B2 AlIr, neutral Al on the Ir site (AlIr), 32-atom cell by PBEsol -> mean outward shift of the defect site's first shell of neighbours 0.044 Å, largest shift of a host atom 0.049 Å
Pb4S4SeSn (space group Imm2, #44) by MS2 (remark: doubtful: it includes the strain energy of another functional's geometry) -> formation energy -0.49 eV/atom
ordered Ta0.75Nb0.25S2 (space group P-3m1, #164) by r²SCAN (remark: doubtful: it includes the strain energy of another functional's geometry) -> energy of mixing from TaS2 and NbS2 in the P-3m1 structure -2.811 meV/atom
ordered Sc0.2In0.4Al0.4N (space group R3m, #160) by PBE (remark: doubtful: it includes the strain energy of another functional's geometry) -> formation energy -0.73 eV/atom
ordered Sn0.25Ge0.75Se, ultrathin sheet by PBEsol (remark: doubtful) -> electron affinity 3.56 eV
AsGaInN (space group P3m1, #156), neutral Cu in an interstitial position (Cu_i), 36-atom cell by LDA -> density of states within about 0.4 eV of the Fermi level 0.083 states/eV per atom
ordered Ta1.5Nb0.5O5 (space group Amm2, #38), substitutional H on the O site (HO) (site 3 of 6), 1 in 20 by r²SCAN (remark: doubtful) -> net spin moment of the cell 0.155 μB, largest spin moment on one atom 0.021 μB
CdCrSe2 (space group R3m, #160) by WC (remark: doubtful: it includes the strain energy of another functional's geometry) -> formation energy -0.30 eV/atom
KNiS2(001) surface (space group C2/c, #15), 10.2 Å film by PBE -> work function 4.83 eV
ordered Si0.5Ge0.5O2 (space group Pnc2, #30), neutral Si vacancy (VSi), 24-atom cell by r²SCAN -> mean outward shift of the defect site's first shell of neighbours 0.105 Å, largest shift of a host atom 0.201 Å
CdSn3O4, Al substituting for Sn (site 1 of 2) in a sheet, 16.7% Al by revPBE (remark: doubtful) -> work function 4.23 eV
Si2Zr3(100) surface (space group P4/mbm, #127), 3.6 Å film by r²SCAN (remark: doubtful: it includes the strain energy of another functional's geometry) -> surface energy 2.38 J/m2
ordered HfS0.5Se1.5 (space group Pm, #6), ultrathin sheet, 1 layer by rev-vdW-DF2 -> ionization potential 5.80 eV
BiSbSe4Tl2(010) surface (space group C2/m, #12), 6.3 Å film by PET-OMat-S (machine-learned potential) -> surface energy 0.44 J/m2
S4TaW (space group Cm, #8), ultrathin sheet, 2 layers by vdW-DF-cx -> density of states within about 0.2 eV of the Fermi level 0.411 states/eV per atom
layered hexagonal aluminum nitride(0001) surface, 8.4 Å film by PBEsol -> surface energy 1.01 J/m2